DFT-r2SCAN gives AuGa3La (I4mm) a shear modulus of 40.2 GPa and an E-modulus of 105 GPa.

DFT-r2SCAN predicts that Sr2InIrO6 (P21/c) has a mean atomic volume of 13 Å³/atom.

Measurements on Al2O3(H2O) (phase not stated) find a formation enthalpy of -471 kcal/mol (298 K). PBE+D3 gives delta-aluminum oxide hydroxide (Pmn21) a formation energy per atom of -2.3 eV atom⁻¹.

DFT-PBE predicts that iron(III) titanate (Cmcm) has a site magnetic moment (max.) of 3.48 μB, a net magnetization of 0.00 T and an energetic preference for ferromagnetism over the lowest-lying alternative ordering of -311 meV per magnetic atom.

r2SCAN+U+rVV10 gives KMnO2 (Cmcm) a formation energy per atom of -2.0 eV atom⁻¹.

rev-vdW-DF2 gives ThI3F (C2/m) a mass density of 6.46 g/cc.

the Bethe-Salpeter equation (on r2SCAN's bands) predicts that I6LaRb3 (R3) (gap: HSE06) has a BSE-calculated electron–hole binding energy of the lowest-lying spin-singlet exciton of 1.797 eV, an energy offset ΔE of the lowest optically bright exciton from the lowest singlet state of 59 meV, a total oscillator strength of the lowest bright exciton of 0.14 per nm³, an oscillator strength f of the lowest-energy bright exciton, maximized over light polarization of 0.2 per nm³ and an energy of the lowest singlet exciton relative to the lowest triplet of 26.7 meV.

DFT (LDA) gives LaPt4Pb12 (Im-3) a mean atomic volume of 26 Å³/atom.

G0W0 with the Bethe-Salpeter equation (from r2SCAN) gives Cs2Li2O4Ti (P-1) a G0W0-BSE energy of the first direct exciton of 5.30 eV and a calculated excitonic binding energy entering the optical bandgap of 1.31 eV.

r2SCAN+rVV10 gives Sc2B3C (Pmm2) a bulk modulus of 217 GPa.

r2SCAN+rVV10 predicts that Ba2MnPt3 (P63/mmc) has a site magnetic moment (max.) of 4.19 μB, a net magnetization of 0.00 T, an absolute DOS spin polarization at E_F of 0.0 % and an energetic preference for ferromagnetism over the lowest-lying alternative ordering of -40 meV per magnetic atom.

r2SCAN+U gives F5Fe2KO (P4/mmm) a magnetic moment of 0.0 μB per atom.

DFT-r2SCAN predicts that CsRbSe3 (Cmc21) has a formation energy per atom of -1.0 eV atom⁻¹.

HSEsol gives KNaRbSb (P63mc) a mean atomic volume of 38 Å³/atom.

DFT-r2SCAN gives Be(BF4)F (Cmc21) a mass density of 2.17 g/cc, a signed distance to the hull of all other phases (positive above) of 12 meV atom⁻¹ and an E_coh per atom of 5.26 eV atom⁻¹.

r2SCAN+rVV10 predicts that NiFeO2(OH)2 (P1) has a mean atomic volume of 8 Å³/atom.

DFT-r2SCAN predicts that Cl4Na2Sn (Imma) has a magnetic moment of 0.0 μB per atom.

DFT-HSE06 predicts that O11Sr2Ta3Tl (P63/m) has a mean atomic volume of 13 Å³/atom.

DFT-HSE06 predicts that Lu2B4O9 (P-1) has a formation energy per atom of -2.9 eV atom⁻¹.

DFT-r2SCAN gives AgO2Rb3 (C2/c) a formation energy per atom of -1.0 eV atom⁻¹.

r2SCAN+rVV10 gives GeHg2Te4 (I-42m) a bulk modulus of 21 GPa.

DFT-HSE06 gives LuNa2SbTe4 (P2/m) a calculated E_gap of 1.4 eV.

DFT-HSE06 predicts that BiTe3Y (P21/m) has a calculated smallest direct gap of 1.70 eV.

DFT-PBE predicts that CoMgY2 (Pmn21) has a mass density of 4.44 g/cc, an E_coh per atom of 3.78 eV atom⁻¹ and a DOS at E_F of 1.02 per eV per atom.